According to PBE, CdZnSSe (P3m1) (+1% biaxial strain in the (0001) plane, other dimensions held) has a mean distance to the nearest neighbour of 2.456 Å, a shortest distance from Cd to its first shell of neighbours of 2.566 Å and a longest distance from Cd to its first shell of neighbours of 2.692 Å.

According to PBE+D3(BJ), tetragonal MgSn<sub>3</sub>O<sub>4</sub> (P4mm, tetragonal) (under an applied pressure of 4 GPa) has a calculated smallest direct gap of 1.614 eV.

At the PBEsol+D3 level, cubic perovskite rubidium cadmium trifluoride shows a volume of 17.0 Å³/atom.

At the PET-MAD-S 1.6 (machine-learned potential) level, monoclinic SnSi<sub>2</sub>Ge<sub>3</sub> (Cc, monoclinic) ((001) biaxial strain, ε = +0.75%) shows a volume of 23.8 Å³/atom.

According to LDA, Si3C2Ge (P3m1) has a density of states within about 0.4 eV of the Fermi level of 0.170 states/eV per atom.

At the PBE level, a 2D sheet of PdTiMoSe<sub>6</sub> (remark: doubtful) shows a work function of 5.26 eV.

According to PBEsol, tetragonal SrBaZr<sub>2</sub>O<sub>6</sub> (P4/mmm, tetragonal) (remark: doubtful: it includes the strain energy of another functional's geometry) has a formation energy of -3.35 eV/atom.

At the r2SCAN level, trigonal ordered Cd<sub>0.5</sub>Zn<sub>0.5</sub>O (P3m1, trigonal) ((0001) biaxial strain, ε = +4.5%) shows a strain normal to the (0001) plane of -5.277 %.

Experimentally, unstrained MgSiO3 (enstatite, Pbca) has a band gap of 8.8 eV (300 K, normal-incidence specular reflectance). At the RPBE level, LiNbO3-type magnesium metasilicate ((0001) biaxial strain, ε = +2.4%) shows a calculated smallest direct gap of 4.550 eV.

At the r2SCAN level, SnSiO4 (P-6m2) shows an electron effective mass of 0.58 m_e.

At the PBE+D3(BJ) level, trigonal B<sub>2</sub>NP (P3m1, trigonal) shows a density of states within about 0.4 eV of the Fermi level of 0.221 states/eV per atom.

According to PBEsol, monoclinic Cd₄SSeTe₂ (P2/m, #10) has a formation energy of -0.36 eV/atom.